| Formula | Symmetry | System | Theory | Remark | Result | measured |
|---|---|---|---|---|---|---|
| SnO2 | P42/nmc | on the lattice of ZrO2 | DFT-r2SCAN | - | calculated band gap 1.5 eV | unstrained SnO2 (rutile, P42/mnm): band gap 3.5 eV |
| Na2TaNbO6 | R3 | +2% biaxial strain in the (0001) plane, other dimensions held | DFT-PBE | doubtful | hole mass (harmonic mean over directions) 2.999 m_e | - |
| Li6MgCl8 | Fm-3m | - | DFT (LDA) | - | formation energy -2.0 eV per atom | - |
| InPbSi (indium lead silicide) | P63/mmc, no. 194 | at 0.5 GPa | DFT-r2SCAN | - | density of states within about 0.2 eV of the Fermi level 0.415 states/eV per atom | - |